First-principles data

Within PET-OMat-S+D3(BJ) (machine-learned potential), InGaSeTe (space group Pm, No. 6) is found to have a ΔH_f of -0.4 eV per atom.
Within DFT-LDA, the (110) surface of MnS (space group Fm-3m) (10.1 Å film) is found to have a nearest-neighbor distance averaged over all atoms of 2.299 angstrom, a slab thickness d between the centres of the outermost atoms of 8.430 angstrom and a shortest nearest-neighbor distance of 2.209 angstrom.
The (010) face of Cu2GeSe3 (copper germanium selenide) (space group Cc, No. 9) (6.0 Å film) was studied in PET-MAD-S 1.6 (machine-learned potential), where its surface energy γ equals 0.4 J m⁻².
Within r2SCAN+SOC, the neutral vanadium vacancy (Vac_V) in HfNb2VC4 (space group R3m, No. 160) (32-atom cell) is found to have an electronic density of states near the Fermi level (within about 0.4 eV) of 0.317 states/eV per atom.
Sc3GaO6 (space group R3, No. 146) was studied in PW91, where its calculated VBM–CBM gap equals 4.2 eV.
CdGa2S4 (space group Fd-3m) was studied in r2SCAN meta-GGA, where its cell parameter a equals 10.42 angstrom.
A (100) film of Fe2Co5 (about 8 Å thick ({310} on the underlying cubic axes)) was studied in r2SCAN meta-GGA, where its electronic density of states near the Fermi level (within about 0.2 eV) equals 0.733 states/eV per atom, its spin polarisation near the Fermi level equals -72.19 % and its largest local spin magnetic moment μ_spin equals 3.157 μ_B.
The neutral Ga vacancy (V_Ga) (site 2 of 3) in ordered Ga0.75Al0.25N (space group Cm, No. 8) (32-atom cell, from the pure elements) was studied in PET-OMat-S (machine-learned potential), where its defect formation enthalpy ΔH_f equals 6.9 eV.
NaCl-type hafnium monocarbide was studied in DFT (PBEsol), where its electronic density of states near the Fermi level (within about 0.4 eV) equals 0.145 states/eV per atom.
The neutral Co vacancy (V_Co) (next to 8 Co and 4 Nb) in ordered Ta0.5Nb0.5Co3 (space group P4/mmm, No. 123) (32-atom cell) was studied in r2SCAN+rVV10, where its electronic density of states near the Fermi level (within about 0.4 eV) equals 0.931 states/eV per atom.
Within PBE+D3, the (001) face of face-centered cubic elemental silver (16.2 Å film) (remark: doubtful: it includes the strain energy of another functional's geometry) is found to have a surface energy γ of 1.4 J m⁻². In the lab, Ag (Fm-3m) shows a mean surface energy of 1.14 J/m² (crystal-vapour).
Within DFT-LDA, the (11-20) face of InBP2 (space group P3m1, No. 156) (3.7 Å film) (remark: doubtful: it includes the strain energy of another functional's geometry) is found to have a surface energy γ of 0.3 J m⁻².